Simulation summary

## the reaction HCl* → Cl* + H* on Si-terminated NbSi2(10-12) precovered with 13.7 O per nm², 1.53 nm² cell
RPBE//rev-vdW-DF2 results
remark: the surface itself rearranges; the layer rearranges into a lower form than its reference; the layer has a lower arrangement that the search missed; counts from the reactant's rearranged layer; the top may be too high, as its layer is in a higher form than the reactant's; may include a further rebuilding of the surface; a lower path, on which other bonds change too, may exist; no saddle, as the path falls straight to the products
energy of the proposed path's top above the separately adsorbed products: 2.29 eV

## dissociation of adsorbed H2 into 2 adsorbed H on Ru(10-15) precovered with 2.4 ethylbenzene per nm², 1.69 nm² cell, PhEt: ethylbenzene
RPBE//rev-vdW-DF2 results
remark: getting through the layer probably has a higher barrier; no saddle, as the path falls straight to the products; the top lies below the separated reactants or products
energy of the proposed path's top above the separately adsorbed products: 1.24 eV
energy of the proposed path's top relative to the gas-phase reactant: -0.14 eV